Relaxed structures from a DFT study of S substituting for Ni at the coincidence interface of Si-terminated NiSi2(111) with N-terminated TiN(111)

They can include metastable forms and reference structures, such as a clean host or a free molecule. Learned potentials proposed many of the starting structures, and made any amorphous part.

A periodic cell (N48Ni35SSi72Ti36), relaxed in r2SCAN with the first 45 atoms held:
192
Lattice="9.52 3.2978 0 -7.616 6.5957 0 -0.0159 -0.3525 24.9285" pbc="T T T"
Ti 0.306 1.656 19.233
Ti 2.287 3.661 19.218
Ti -0.454 4.377 19.205
Ti -3.348 4.911 19.335
Ti -6.318 5.461 19.349
Ti 3.211 0.944 19.36
Ti -2.504 2.222 19.355
Ti 8.033 2.756 19.421
Ti 5.094 3.204 19.421
Ti 4.212 5.913 19.357
Ti 1.45 6.527 19.365
Ti -1.447 7.036 19.392
N 1.895 2.041 20.399
N -0.888 2.814 20.391
N 1.159 4.834 20.39
N 4.813 1.485 20.456
N 6.697 3.858 20.46
N -1.688 5.34 20.525
N 0.177 7.631 20.457
N 0.099 0.089 20.561
N -3.789 3.319 20.61
N 3.753 4.257 20.557
N -4.71 5.871 20.609
N 3.059 7.093 20.62
Si -4.98 4.329 21.495
Si 1.004 1.163 21.707
Si -1.187 4.036 21.697
Si 2.369 4.491 21.696
Si 6.536 4.207 22.139
Si 0.58 7.601 22.135
Si -3.011 7.752 22.138
Ni -3.132 3.182 22.677
Ni -4.908 6.486 22.681
Ni 2.627 6.594 22.68
Ni 0.74 3.223 22.897
Ni 8.427 3.162 22.915
Ni 4.562 3.312 22.918
Ni -1.251 6.493 22.939
Si -1.142 2.089 23.432
Si 2.664 2.154 23.442
Si 0.696 5.419 23.445
Si 6.453 2.124 23.494
Si -3.08 5.336 23.52
Si 4.481 5.473 23.521
Si 2.723 8.744 23.526
Si -3.113 3.556 0.051
Si -4.955 6.835 0.059
Si 2.64 6.904 0.051
Si 0.733 3.558 0.174
Si 4.504 3.606 0.189
Si 8.389 3.569 0.187
Si -1.203 6.804 0.202
Ni 2.641 2.415 0.908
Ni 6.431 2.449 0.879
Ni -1.218 2.48 0.888
Ni 0.763 5.785 0.891
Ni 4.509 5.804 0.938
Ni -3.111 5.718 0.953
Ni 2.655 9.064 0.953
Si 2.624 4.645 1.643
Si -1.166 4.666 1.648
Si 6.416 4.658 1.625
Si 0.708 1.375 1.659
Si -5.005 4.667 1.714
Si -3.086 7.931 1.681
Si 0.727 7.961 1.668
Si 2.604 2.437 3.236
Si 6.403 2.431 3.215
Si -1.216 2.454 3.209
Si 0.715 5.748 3.213
Si 4.506 5.775 3.23
Si -3.134 5.743 3.255
Si 2.585 9.056 3.253
Ni 6.406 4.622 3.917
Ni 0.67 1.369 3.983
Ni 2.617 4.638 3.954
Ni -5.049 4.674 4.03
Ni -1.188 4.662 3.959
Ni -3.113 7.934 4.016
Ni 0.668 7.93 3.999
Si -3.106 3.527 4.651
Si 0.694 3.556 4.763
Si 4.527 3.555 4.757
Si 8.294 3.553 4.753
Si -1.23 6.811 4.828
Si 2.578 6.836 4.765
Si -5.068 6.883 4.814
Si 6.437 4.635 6.297
Si -5.1 4.687 6.324
Si 2.608 4.66 6.289
Si 0.617 7.889 6.333
Si 0.554 1.42 6.423
Si -1.231 4.56 6.36
Si -3.164 7.974 6.35
Ni -3.206 3.5 6.842
Ni 8.241 3.453 7.015
Ni 0.746 3.625 7.026
Ni 4.51 3.574 7.038
Ni 2.549 6.834 7.06
Ni -5.091 6.914 7.117
Ni -1.317 6.797 7.164
Si -3.23 5.636 7.771
Si 4.467 5.749 7.807
Si 6.337 2.47 7.888
Si 2.63 2.577 7.916
Si 0.665 5.753 7.918
Si 2.499 9.015 7.866
Ni -1.185 2.464 8.276
Si -3.128 3.571 9.063
Si 8.23 3.612 9.331
Si 0.717 3.646 9.354
Si -1.193 6.988 9.441
Si -5.446 7.154 9.39
Si 4.526 3.728 9.463
Si 2.449 6.79 9.525
Ni 4.558 5.964 10.086
Ni 0.309 1.631 10.203
Ni 6.404 2.515 10.163
Ni 2.694 2.667 10.233
Si -4.889 4.939 10.229
Ni 0.491 5.768 10.199
Ni 2.415 8.988 10.196
Si -1.571 2.742 10.689
S -2.93 6.221 10.728
Si 0.494 7.825 11.27
Si 4.577 1.798 11.383
Si 6.526 4.294 11.47
Si -1.206 4.992 11.525
Si 2.308 3.767 12.211
Si 0.393 1.614 12.327
Si -6.187 5.467 12.304
Si 4.308 6.022 12.261
N 0.198 7.684 13.042
N 0.261 0.003 13.142
N 4.785 1.627 13.11
N 3.777 4.453 13.057
N 3.101 7.154 13.069
N 1.902 2.227 13.155
N 6.721 3.842 13.153
N 1.162 4.786 13.157
N -1.72 5.336 13.156
N -4.769 5.971 13.243
N -0.761 2.565 13.269
N -3.831 3.17 13.257
Ti 6.457 2.089 14.212
Ti -2.155 3.703 14.245
Ti -0.155 5.987 14.207
Ti -3.077 6.504 14.196
Ti -1.244 0.991 14.394
Ti 3.616 2.663 14.398
Ti 5.478 4.82 14.411
Ti 2.604 5.486 14.444
Ti 1.651 8.197 14.383
Ti 1.746 0.535 14.511
Ti 0.694 3.287 14.467
Ti -4.928 4.357 14.492
N -1.474 7.07 15.496
N 3.336 1.021 15.601
N 0.393 1.578 15.638
N -2.469 2.112 15.595
N 8 2.668 15.587
N 5.175 3.192 15.596
N 2.332 3.793 15.614
N -0.56 4.355 15.565
N -3.347 4.878 15.571
N -6.259 5.45 15.647
N 4.208 5.974 15.65
N 1.349 6.567 15.588
Ti 4.858 1.564 16.834
Ti 2.018 2.128 16.845
Ti -0.876 2.667 16.827
Ti 1.054 4.917 16.816
Ti -1.81 5.432 16.763
Ti -4.629 5.973 16.85
Ti 0.114 7.641 16.829
Ti 0.093 -0.077 16.865
Ti -3.732 3.216 16.851
Ti 6.73 3.765 16.867
Ti 3.901 4.347 16.868
Ti 2.949 7.108 16.872
N 0.718 3.24 17.994
N -2.137 3.81 18.043
N 1.666 0.47 18.064
N -1.241 1.038 18.082
N 6.439 2.122 18.142
N 3.614 2.626 18.083
N -4.982 4.335 18.105
N 5.473 4.857 18.116
N 2.648 5.432 18.068
N -0.199 6.024 18.061
N -3.047 6.524 18.095
N 1.66 8.196 18.115

A periodic cell (N48Ni35SSi72Ti36), relaxed in r2SCAN with the first 45 atoms held:
192
Lattice="9.52 3.2978 0 -7.616 6.5957 0 -0.0159 -0.3525 24.9285" pbc="T T T"
Ti 0.306 1.656 19.233
Ti 2.287 3.661 19.218
Ti -0.454 4.377 19.205
Ti -3.348 4.911 19.335
Ti -6.318 5.461 19.349
Ti 3.211 0.944 19.36
Ti -2.504 2.222 19.355
Ti 8.033 2.756 19.421
Ti 5.094 3.204 19.421
Ti 4.212 5.913 19.357
Ti 1.45 6.527 19.365
Ti -1.447 7.036 19.392
N 1.895 2.041 20.399
N -0.888 2.814 20.391
N 1.159 4.834 20.39
N 4.813 1.485 20.456
N 6.697 3.858 20.46
N -1.688 5.34 20.525
N 0.177 7.631 20.457
N 0.099 0.089 20.561
N -3.789 3.319 20.61
N 3.753 4.257 20.557
N -4.71 5.871 20.609
N 3.059 7.093 20.62
Si -4.98 4.329 21.495
Si 1.004 1.163 21.707
Si -1.187 4.036 21.697
Si 2.369 4.491 21.696
Si 6.536 4.207 22.139
Si 0.58 7.601 22.135
Si -3.011 7.752 22.138
Ni -3.132 3.182 22.677
Ni -4.908 6.486 22.681
Ni 2.627 6.594 22.68
Ni 0.74 3.223 22.897
Ni 8.427 3.162 22.915
Ni 4.562 3.312 22.918
Ni -1.251 6.493 22.939
Si -1.142 2.089 23.432
Si 2.664 2.154 23.442
Si 0.696 5.419 23.445
Si 6.453 2.124 23.494
Si -3.08 5.336 23.52
Si 4.481 5.473 23.521
Si 2.723 8.744 23.526
Si -3.081 3.59 0.052
Si -4.919 6.88 0.053
Si 2.679 6.939 0.058
Si 0.764 3.611 0.175
Si 8.435 3.614 0.185
Si 4.543 3.656 0.194
Si -1.165 6.862 0.207
Ni -1.18 2.523 0.889
Ni 2.673 2.473 0.905
Ni 6.481 2.521 0.89
Ni 0.798 5.838 0.897
Ni 2.716 9.114 0.939
Ni -3.069 5.767 0.954
Ni 4.56 5.847 0.96
Si -1.124 4.713 1.642
Si 0.751 1.426 1.655
Si -4.954 4.717 1.73
Si 2.669 4.704 1.656
Si 6.468 4.723 1.679
Si -3.039 7.995 1.651
Si 0.788 8.027 1.653
Si -1.15 2.543 3.216
Si 2.674 2.537 3.229
Si 6.49 2.547 3.228
Si 0.78 5.841 3.217
Si 2.681 9.142 3.237
Si -3.065 5.826 3.253
Si 4.59 5.855 3.265
Ni 0.742 1.456 3.971
Ni -1.125 4.743 3.952
Ni 2.683 4.741 3.979
Ni 6.501 4.738 4.023
Ni -3.028 8.042 3.963
Ni 0.779 8.041 3.962
Ni -4.967 4.75 4.057
Si -1.125 6.928 4.727
Si -3.025 3.647 4.755
Si 0.765 3.647 4.757
Si 8.393 3.637 4.801
Si 4.6 3.654 4.766
Si 2.655 6.938 4.81
Si -4.965 6.984 4.755
Si -1.137 4.694 6.339
Si 2.704 4.767 6.323
Si 0.76 8.018 6.294
Si -3.027 8.094 6.29
Si 0.687 1.518 6.376
Si -4.989 4.809 6.351
Si 6.595 4.812 6.444
Ni -3.095 3.737 7
Ni 0.814 3.715 7.017
Ni 4.631 3.68 7.043
Ni -1.134 6.939 6.985
Ni -4.935 7.075 7.021
Ni 8.413 3.538 7.093
Ni 2.637 6.952 7.15
Si 4.598 5.847 7.827
Si -6.745 5.901 7.838
Si -3.064 5.93 7.772
Si 6.436 2.522 7.87
Si 2.707 2.669 7.914
Si 0.682 5.84 7.915
Ni -1.19 2.536 8.317
Si 0.669 3.662 9.322
Si 8.147 3.714 9.347
Si -3.058 3.754 9.273
Si -1.287 6.987 9.305
Si -5.198 7.116 9.4
Si 4.482 3.749 9.522
Si 2.45 6.668 9.487
Ni -3.17 6.058 10.017
Ni 6.3 2.511 10.143
Ni 4.52 5.976 10.082
Ni 0.385 1.584 10.161
Ni 2.626 2.699 10.227
Ni 0.353 5.724 10.193
Si -4.951 4.877 10.441
S 1.683 8.564 10.487
Si -1.489 2.699 10.773
Si 4.509 1.52 11.257
Si -1.584 5.077 11.362
Si -0.045 7.624 11.414
Si 6.542 4.245 11.473
Si 2.296 3.763 12.214
Si 0.428 1.591 12.307
Si -6.107 5.443 12.34
Si 4.289 6 12.265
N 4.757 1.562 13.041
N 0.294 -0.034 13.071
N 3.765 4.439 13.057
N -1.792 5.337 13.092
N 3.075 7.141 13.075
N 0.098 7.631 13.131
N 1.903 2.212 13.152
N -0.765 2.531 13.228
N -3.849 3.158 13.247
N 6.709 3.806 13.157
N 1.151 4.778 13.165
N -4.758 5.961 13.317
Ti -2.163 3.693 14.222
Ti -0.193 5.921 14.208
Ti -3.09 6.491 14.182
Ti 6.391 2.088 14.262
Ti -1.26 0.973 14.376
Ti 3.618 2.636 14.362
Ti 0.682 3.26 14.449
Ti 5.462 4.813 14.408
Ti 1.619 8.172 14.365
Ti 1.728 0.52 14.53
Ti -4.937 4.33 14.518
Ti 2.586 5.465 14.451
N -0.58 4.335 15.547
N -1.493 7.05 15.509
N 3.323 1.01 15.601
N 0.377 1.564 15.629
N -2.477 2.097 15.584
N 7.991 2.654 15.584
N 5.156 3.18 15.595
N 2.321 3.773 15.606
N -3.357 4.858 15.575
N -6.281 5.433 15.649
N 1.328 6.554 15.581
N 4.197 5.957 15.653
Ti 4.841 1.552 16.842
Ti 2.005 2.122 16.841
Ti -0.878 2.661 16.812
Ti 1.035 4.907 16.807
Ti -1.828 5.418 16.767
Ti 0.109 7.63 16.829
Ti 0.083 -0.084 16.866
Ti -3.741 3.197 16.856
Ti 6.723 3.747 16.855
Ti 3.902 4.327 16.859
Ti -4.638 5.961 16.857
Ti 2.938 7.094 16.873
N 0.711 3.235 17.993
N -2.142 3.801 18.041
N 1.659 0.466 18.064
N -1.246 1.034 18.079
N 6.432 2.118 18.14
N 3.605 2.619 18.085
N -4.986 4.324 18.105
N 5.469 4.847 18.117
N 2.64 5.421 18.063
N -0.204 6.017 18.059
N -3.052 6.517 18.097
N 1.656 8.191 18.114

A slab (N48Ni35SSi72Ti36), relaxed in r2SCAN with the first 45 atoms held:
192
Lattice="9.52 3.2978 0 -7.616 6.5957 0 0 0 37.05" pbc="T T F"
Ti 0.306 1.656 12.431
Ti 2.287 3.661 12.417
Ti -0.454 4.377 12.404
Ti -3.348 4.911 12.533
Ti 3.202 8.759 12.548
Ti -2.504 2.222 12.554
Ti 5.094 3.204 12.62
Ti 4.212 5.913 12.556
Ti 1.45 6.527 12.563
Ti -1.447 7.036 12.591
Ti -4.405 7.54 12.559
Ti 0.417 9.352 12.62
N 1.895 2.041 13.598
N -0.888 2.814 13.59
N 1.159 4.834 13.589
N 6.697 3.858 13.659
N -1.688 5.34 13.724
N 0.177 7.631 13.656
N -2.803 8.081 13.655
N 0.099 0.089 13.759
N -3.789 3.319 13.809
N 3.753 4.257 13.755
N -4.71 5.871 13.808
N 3.059 7.093 13.819
Si -4.98 4.329 14.694
Si 1.004 1.163 14.906
Si -1.187 4.036 14.895
Si 2.369 4.491 14.895
Si 6.536 4.207 15.338
Si 0.58 7.601 15.334
Si -3.011 7.752 15.336
Ni -3.132 3.182 15.876
Ni -4.908 6.486 15.88
Ni 2.627 6.594 15.879
Ni 0.74 3.223 16.095
Ni 8.427 3.162 16.114
Ni 4.562 3.312 16.117
Ni -1.251 6.493 16.138
Si -1.142 2.089 16.631
Si 2.664 2.154 16.641
Si 0.696 5.419 16.644
Si -3.08 5.336 16.718
Si 4.481 5.473 16.72
Si -1.163 8.72 16.693
Si 2.723 8.744 16.725
N 1.996 2.125 6.501
N -0.874 2.678 6.5
N -3.728 3.229 6.518
N 6.744 3.775 6.528
N 3.9 4.328 6.516
N 1.041 4.887 6.5
N -1.819 5.434 6.512
N -4.672 5.974 6.518
N 2.944 7.082 6.52
N 0.085 7.636 6.526
N -2.762 8.176 6.526
N 1.986 9.821 6.516
Ti -1.184 1.029 7.33
Ti 3.579 2.682 7.33
Ti 0.721 3.231 7.297
Ti -2.134 3.782 7.318
Ti -4.991 4.33 7.335
Ti 5.485 4.878 7.342
Ti 2.627 5.427 7.322
Ti -0.233 5.98 7.326
Ti -3.09 6.533 7.337
Ti -5.946 7.078 7.322
Ti 1.67 8.173 7.342
Ti -1.183 8.727 7.362
N 0.393 1.575 8.839
N 2.318 3.772 8.839
N -0.547 4.34 8.835
N 5.162 3.219 8.886
N -3.403 4.881 8.879
N -6.265 5.43 8.883
N 7.048 5.429 8.867
N 4.211 5.973 8.883
N 1.366 6.543 8.866
N -1.489 7.083 8.881
N -4.349 7.61 8.865
N 0.394 9.285 8.885
Ti 1.992 2.111 9.978
Ti -0.881 2.685 9.973
Ti 3.898 4.327 10.013
Ti 1.054 4.89 9.973
Ti -1.818 5.434 9.998
Ti -4.673 5.966 10.036
Ti -7.534 6.525 10.014
Ti 5.785 6.53 10.035
Ti 2.951 7.086 10.043
Ti 6.732 3.783 10.067
Ti 0.102 7.642 10.062
Ti -2.767 8.16 10.06
N 0.719 3.228 11.178
N -2.138 3.797 11.239
N 2.64 5.42 11.249
N -5.958 7.066 11.249
N 3.586 2.629 11.268
N -4.992 4.329 11.297
N 8.289 4.347 11.269
N 5.463 4.866 11.301
N -0.192 6.013 11.258
N -3.068 6.521 11.29
N 1.669 8.198 11.3
N -1.184 8.73 11.346
Si -3.102 3.205 18.184
Si -4.94 6.485 18.186
Si 2.653 6.556 18.189
Si 0.741 3.214 18.308
Si 8.411 3.223 18.322
Si 4.516 3.271 18.324
Si -1.186 6.469 18.338
Ni -1.202 2.129 19.041
Ni 2.654 2.07 19.035
Ni 0.774 5.443 19.035
Ni -1.17 8.721 19.022
Ni -3.088 5.372 19.087
Ni 4.528 5.465 19.095
Ni 2.689 8.72 19.093
Si 0.732 1.03 19.809
Si -1.15 4.319 19.798
Si 2.642 4.3 19.785
Si 6.434 4.327 19.812
Si -3.066 7.59 19.81
Si 0.752 7.63 19.797
Si -4.971 4.328 19.879
Si -1.179 2.123 21.377
Si 2.649 2.095 21.366
Si -3.08 5.4 21.396
Si 0.753 5.418 21.358
Si 4.553 5.449 21.401
Si -1.17 8.72 21.366
Si 2.651 8.723 21.398
Ni 0.724 1.032 22.146
Ni -1.143 4.325 22.122
Ni 2.656 4.293 22.099
Ni -3.062 7.599 22.141
Ni 0.725 7.619 22.119
Ni -4.978 4.347 22.222
Ni 6.446 4.318 22.15
Si -3.045 3.219 22.925
Si 0.737 3.219 22.93
Si 4.566 3.209 22.909
Si 8.35 3.225 22.928
Si -1.164 6.495 22.934
Si 2.627 6.501 22.876
Si -4.998 6.561 22.976
Si 2.664 4.295 24.434
Si 0.72 7.586 24.449
Si -1.157 4.255 24.532
Si -4.985 4.37 24.523
Si -3.06 7.612 24.479
Si 0.644 1.073 24.569
Si 6.532 4.351 24.56
Ni 2.62 6.495 25.145
Ni 8.348 3.121 25.202
Ni 4.573 3.203 25.191
Ni -3.1 3.262 25.186
Ni 0.788 3.271 25.214
Ni -1.169 6.494 25.232
Ni -4.98 6.612 25.301
Si 4.539 5.41 25.894
Si -3.093 5.42 26.02
Si 0.736 5.43 26.019
Si -1.186 8.704 26.018
Si 2.652 8.68 25.958
Si 2.635 2.195 26.105
Ni -1.15 2.051 26.544
Si -3.065 3.159 27.494
Si 0.609 3.194 27.524
Si 8.367 3.18 27.531
Si 2.613 6.474 27.498
Si 4.358 3.101 27.623
Si -1.161 6.518 27.575
Si -5.038 6.625 27.704
Ni 4.493 5.327 28.099
Ni 2.685 8.59 28.207
Ni -3.112 5.401 28.289
Ni 0.723 5.372 28.343
Ni -1.229 8.738 28.315
Ni 0.635 1.112 28.663
Si -1.314 2.131 28.99
Si -3.014 7.536 29.115
Si 4.563 7.489 29.082
Si 0.705 7.601 29.108
Si -1.232 4.48 29.157
Si 6.157 4.268 29.335
Si 2.653 4.524 29.313
Si 2.434 2.147 29.465
Si 2.003 9.343 30.256
Si 4.468 5.533 30.547
S 3.707 1.357 31.03

A slab (N48Ni36Si72Ti36), relaxed in r2SCAN with the first 45 atoms held:
192
Lattice="9.52 3.2978 0 -7.616 6.5957 0 0 0 37.05" pbc="T T F"
Ti 0.306 1.656 12.431
Ti 2.287 3.661 12.417
Ti -0.454 4.377 12.404
Ti -3.348 4.911 12.533
Ti 3.202 8.759 12.548
Ti -2.504 2.222 12.554
Ti 5.094 3.204 12.62
Ti 4.212 5.913 12.556
Ti 1.45 6.527 12.563
Ti -1.447 7.036 12.591
Ti -4.405 7.54 12.559
Ti 0.417 9.352 12.62
N 1.895 2.041 13.598
N -0.888 2.814 13.59
N 1.159 4.834 13.589
N 6.697 3.858 13.659
N -1.688 5.34 13.724
N 0.177 7.631 13.656
N -2.803 8.081 13.655
N 0.099 0.089 13.759
N -3.789 3.319 13.809
N 3.753 4.257 13.755
N -4.71 5.871 13.808
N 3.059 7.093 13.819
Si -4.98 4.329 14.694
Si 1.004 1.163 14.906
Si -1.187 4.036 14.895
Si 2.369 4.491 14.895
Si 6.536 4.207 15.338
Si 0.58 7.601 15.334
Si -3.011 7.752 15.336
Ni -3.132 3.182 15.876
Ni -4.908 6.486 15.88
Ni 2.627 6.594 15.879
Ni 0.74 3.223 16.095
Ni 8.427 3.162 16.114
Ni 4.562 3.312 16.117
Ni -1.251 6.493 16.138
Si -1.142 2.089 16.631
Si 2.664 2.154 16.641
Si 0.696 5.419 16.644
Si -3.08 5.336 16.718
Si 4.481 5.473 16.72
Si -1.163 8.72 16.693
Si 2.723 8.744 16.725
N 1.996 2.124 6.502
N -0.874 2.677 6.501
N -3.728 3.229 6.519
N 6.744 3.775 6.528
N 3.9 4.328 6.516
N 1.041 4.887 6.5
N -1.82 5.434 6.512
N -4.672 5.974 6.519
N 2.944 7.082 6.521
N 0.085 7.636 6.527
N -2.762 8.175 6.527
N 1.986 9.821 6.516
Ti -1.184 1.029 7.331
Ti 3.579 2.681 7.331
Ti 0.721 3.23 7.298
Ti -2.134 3.782 7.319
Ti -4.991 4.33 7.335
Ti 5.485 4.878 7.343
Ti 2.626 5.426 7.323
Ti -0.233 5.98 7.327
Ti -3.09 6.533 7.338
Ti -5.946 7.078 7.323
Ti 1.67 8.173 7.343
Ti -1.183 8.726 7.362
N 0.393 1.575 8.839
N 2.318 3.772 8.839
N -0.547 4.34 8.835
N 5.162 3.218 8.886
N -3.403 4.881 8.879
N -6.265 5.43 8.884
N 7.048 5.429 8.867
N 4.211 5.973 8.884
N 1.366 6.543 8.867
N -1.489 7.083 8.882
N -4.349 7.61 8.866
N 0.394 9.285 8.886
Ti 1.992 2.112 9.978
Ti -0.881 2.685 9.974
Ti 3.898 4.327 10.014
Ti 1.054 4.89 9.973
Ti -1.818 5.434 9.999
Ti -4.673 5.966 10.036
Ti -7.534 6.525 10.014
Ti 5.786 6.53 10.035
Ti 2.951 7.086 10.043
Ti 6.732 3.783 10.067
Ti 0.102 7.642 10.062
Ti -2.767 8.16 10.06
N 0.719 3.228 11.178
N -2.138 3.797 11.239
N 2.64 5.42 11.25
N -5.958 7.066 11.249
N 3.586 2.629 11.268
N -4.992 4.328 11.298
N 8.289 4.347 11.269
N 5.463 4.866 11.302
N -0.192 6.013 11.259
N -3.068 6.52 11.29
N 1.669 8.198 11.301
N -1.183 8.73 11.346
Si -3.106 3.209 18.183
Si -4.939 6.487 18.188
Si 2.652 6.559 18.191
Si 0.737 3.219 18.31
Si 8.413 3.231 18.321
Si 4.516 3.267 18.324
Si -1.182 6.473 18.339
Ni -1.211 2.139 19.041
Ni 2.651 2.072 19.032
Ni 0.776 5.445 19.042
Ni -1.162 8.729 19.013
Ni -3.082 5.376 19.09
Ni 4.525 5.458 19.087
Ni 2.687 8.726 19.094
Si 0.723 1.041 19.807
Si -1.146 4.323 19.815
Si 2.643 4.3 19.794
Si 6.432 4.33 19.818
Si -3.058 7.6 19.798
Si 0.751 7.633 19.801
Si -4.971 4.324 19.86
Si -1.191 2.133 21.379
Si 2.646 2.101 21.362
Si -3.071 5.404 21.396
Si 0.754 5.419 21.369
Si 4.549 5.441 21.393
Si -1.159 8.73 21.358
Si 2.644 8.729 21.398
Ni 0.706 1.048 22.139
Ni 2.656 4.289 22.115
Ni -3.044 7.618 22.114
Ni 0.724 7.621 22.13
Ni -4.978 4.333 22.188
Ni -1.139 4.33 22.155
Ni 6.437 4.321 22.163
Si -3.05 3.223 22.932
Si 4.566 3.212 22.944
Si 8.341 3.23 22.94
Si 2.629 6.502 22.874
Si -4.989 6.563 22.885
Si 0.74 3.223 22.97
Si -1.167 6.504 22.953
Si -3.041 7.628 24.443
Si -4.983 4.345 24.478
Si 2.664 4.308 24.453
Si 0.703 7.588 24.46
Si 0.619 1.089 24.556
Si -1.149 4.246 24.572
Si 6.515 4.355 24.57
Ni 2.619 6.499 25.147
Ni -4.973 6.605 25.141
Ni 8.327 3.128 25.224
Ni -3.111 3.26 25.202
Ni 4.562 3.199 25.257
Ni 0.81 3.273 25.287
Ni -1.187 6.502 25.271
Si 4.529 5.431 25.94
Si 2.655 8.693 25.899
Si -3.096 5.417 26.016
Si 2.652 2.158 26.107
Si 0.735 5.455 26.057
Si -1.174 8.703 26.083
Ni -1.18 2.08 26.557
Si -5.037 6.491 27.363
Si -3.062 3.193 27.532
Si 2.599 6.482 27.511
Si 0.533 3.248 27.593
Si 4.498 3.189 27.605
Si 8.362 3.205 27.56
Si -1.197 6.583 27.631
Ni 2.704 8.604 28.121
Ni 4.492 5.406 28.156
Ni -3.108 5.426 28.306
Ni 0.697 5.459 28.38
Ni -1.208 8.778 28.42
Ni 0.546 1.125 28.634
Si 2.525 2.244 28.833
Si -1.34 2.134 29.072
Si -1.214 4.493 29.169
Si 4.549 7.547 29.229
Si 0.803 7.724 29.163
Si 2.615 4.587 29.34
Si -2.929 7.553 29.309
Si 6.126 4.304 29.391
Ni -4.995 6.583 29.525
Si 2.326 9.366 30.302
Si 4.428 5.526 30.61
